Computed values

## trigonal PtB (platinum monoboride) in No. 164, (10-10) surface, 15.9 Å film
MS-B86bl results
remark: doubtful
vacuum work function: 5.37 eV

## Cr3Fe2Ir4 in Immm
DFT-r2SCAN results
remark: not the ground state; doubtful: two programs disagree under PBEsol
V/N: 13.4 A^3/atom

## monoclinic PtV2Se6 in No. 12
vdW-DF-cx results
density of states within about 0.4 eV of the Fermi energy: 0.536 states/eV per atom
spin polarization P close to the Fermi level: 30.93 %
maximum spin magnetic moment on a single atom: 1.135 μB

## tetragonal MgRh2Al in No. 123, (110) surface, 4.2 Å film
DFT-HSE06 results
theoretical energy band gap: 0.00 eV

## trigonal Fe7Co2 in No. 164, (10-10) surface, 6.9 Å film
DFT-PBEsol results
vacuum work function: 4.42 eV

## Ti4CN2 in P1
PET-OMAD-S (machine-learned potential) results
elastic-constant Debye temperature TD: 756.3 K

## tetragonal Sc4CSb2 in No. 139, neutral Sc vacancy (14-fold site), 35-atom cell
DFT-r2SCAN results
maximum host-atom displacement: 0.163 Å

## cubic Ba2FeNbO6 (BFN) in No. 225
DFT-PBEsol results
remark: not the ground state
maximum spin magnetic moment on a single atom: 3.971 μB